GGA-PBEsol run on (100)-oriented ordered Hf0.5Zr0.5O2 surface (Pmmn), 7.2 Å slab finished: ionisation energy = 5.88 eV
PBEsol+D3(BJ) run on Sb2SSeTe (Pm), sheet, 2 layers (remark: doubtful) finished: ionisation energy = 4.77 eV